DFT results

Q: What does RPBE ΔSCF on r2SCAN+rVV10 geometries give for a Cl atom (bonded to 3 W of the surface; one of 2 alike) of reacted WCl6 (split into Cl4W (on W) and 2 × Cl (on W)) on clean W(110) (adsorption density 0.88 nm⁻²) (remark: not checked against measurements; other products may be lower)?
A: The ΔBE(Cl 2p3/2) vs. Cl bonded to W in WCl6(g) (adsorbate-free surface work function Φ added) is -1.32 eV.

Q: What does r2SCAN ΔSCF on r2SCAN+rVV10 geometries give for a Cl atom (in Cl4Mo; bonded to Mo, and to Ir of the surface; Cl-Mo 2.81 Å, Cl-surface Ir 2.40 Å) of reacted MoCl5 (split into Cl4Mo (on Ir and O) and Cl (on Ir)) on Ir(111), with a quarter layer of O in fcc hollows (2×2) (coverage 0.98 per nm²) (remark: not checked against measurements; other products may be lower)?
A: The ΔBE(Cl 2p3/2) vs. Cl bonded to H in HCl(g) (adsorbate-free surface work function Φ added) is -4.19 eV, the Cl 2p3/2 BE shift, initial-state part (adsorbate-free surface WF added, reference: Cl bonded to H in gas-phase HCl) is 0.37 eV and the Cl 2p3/2 BE shift due to final-state effects, referenced to Cl bound to H in HCl vapor (WF of the adsorbate-free surface added to the BE) is -4.56 eV.

Q: What does r2SCAN ΔSCF on r2SCAN+rVV10 geometries give for a Cl atom (bonded to Zn of the surface; accepting 2 H bonds from O) of reacted MoO2Cl2 (split into ClHMoO3 (with OH from the slab, with no bond to the surface) and Cl (on Zn)) on hydroxylated wurtzite ZnO(10-10), with 3.0 terminal OH, 3.0 bridging OH and 3.0 H2O per nm² (coverage 0.75 per nm²) (remark: not checked against measurements; other products may be lower)?
A: The Cl 2p3/2 BE shift (reference: Cl attached to Mo in MoO2Cl2 vapor) is -3.19 eV, the initial-state contribution to the Cl 2p3/2 core-level shift relative to Cl bonded to Mo in gas-phase MoO2Cl2 is -2.02 eV and the electronic relaxation part of the chlorine 2p3/2 XPS shift, referenced to Cl attached to Mo in MoO2Cl2 vapour is -1.17 eV.